Calculated properties

cubic InP (F4̄3m), Ag_In center by r2SCAN+rVV10 with HSE06 band edges (remark: a further charge may be stable) -> highest stable charge 0.00 e, lowest stable charge -2 e
substitutional nitrogen impurity (N_O) in amorphous In-Ga-Zn-O of composition In:Ga:Zn = 4:1:1, at the position of a host O atom formerly bound to In (2.08 Å), In (2.12 Å) and In (2.13 Å) by DFT-r2SCAN (remark: a learned potential made the glass; not checked against measurements, and a related check on crystals missed; a single hole may be bound too weakly; one site in one model; in a larger cell the conduction band may take its electrons) -> transition level below conduction band (0/-1) -0.60 eV, transition level above valence band (0/-1) 1.65 eV
hydrogen-passivated Si₀.₅Ge₀.₅(100)-2×1 surface with a single H bonded to every dimer atom, etch step (*Ge)2(*GeH)SiH + H(g) → (*Ge)(*GeH)SiH2 + *Ge• (H• breaking the Si-Ge back bond, from the Si side), at a site with one Si that starts bonded to H at 1.49, Ge at 2.38, Ge at 2.39 and Ge at 2.45 Å, whose 2.39 Å bond breaks, 1.22 nm² cell by HSE06-D3(BJ)//r2SCAN+rVV10 (remark: not checked against measurements; one random arrangement of the alloy) -> reaction energy (from the separated reactants to the product) -1.12 eV
α-quartz SiO₂ (P3₂21), S_O–V_Si pair, charge -2, atom: Si with 4 O at 1.64 to 1.90 Å and 1 S at 2.13 Å, 1.8 Å from the defect by r2SCAN ΔSCF (remark: such values missed their lab check; the frozen core may make Si's shifts 10 to 20% too large) -> core-level Si 2p binding-energy shift (relative to the perfect crystal) -2.25 eV, initial-state part of the Si 2p shift (relative to the perfect crystal) -1.66 eV, final-state (screening) part of the Si 2p shift (relative to the perfect crystal) -0.59 eV
tetragonal polymorph of ZrO₂ (P42/nmc), on a (001) polar-phase template at +1% epitaxial strain, each phase in its own minimum-energy orientation by DFT-r2SCAN (remark: not checked against measurements) -> shortest edge of the pseudocubic cell 5.070 Å, middle edge of the pseudocubic cell 5.123 Å, longest edge of the pseudocubic cell 5.339 Å
otherwise adsorbate-free Si₀.₇₅Ge₀.₂₅(001) 2×1 surface, epitaxially strained to Si (−1.0%), reaction H* + H* → H2(g) (recombinative desorption) at the two atoms of one dimer (Si-H and Si-H), 2.36 nm² supercell by rev-vdW-DF2//r2SCAN+rVV10 (remark: r2SCAN+rVV10 missed its lab check on barriers; one random arrangement of the alloy) -> activation barrier 2.29 eV, reverse barrier (from the adsorbed products) 0.62 eV
titanium silicide TiSi₂ (Fddd), Pᵢ center, another low site, P takes a site of Si and pushes that atom out, P next to 5 Si and 5 Ti, host Si displaced off the lattice sites, 0.21 Å from the nearest ideal Si site by DFT-r2SCAN -> vibrational energy ħω of P in the fixed host (lowest of three modes) 28 meV, vibrational energy ħω of P in the fixed host (middle of three modes) 33 meV, vibrational energy ħω of P in the fixed host (highest of three modes) 44 meV
bare Ir(111), surface Ir atom (bonded to 9 Ir, and to I of the adsorbate; level with the adsorbate-free surface's top heavy atom; one of 6 alike) beside reacted TiI4 (split into I2Ti (on Ir) and 2 × I (on Ir)), coverage 0.98 per nm² by r2SCAN ΔSCF on r2SCAN+rVV10 geometries (remark: its lab check passed, but had no case like this; other products may be lower) -> core-level Ir 4f7/2 binding energy (from the Fermi level, calibrated to one measured line) 60.44 eV, core-level Ir 4f7/2 binding-energy shift (relative to the substrate's own line) -0.37 eV, initial-state part of the Ir 4f7/2 shift (relative to the substrate's own line) -0.38 eV, final-state (screening) part of the Ir 4f7/2 shift (relative to the substrate's own line) 0.01 eV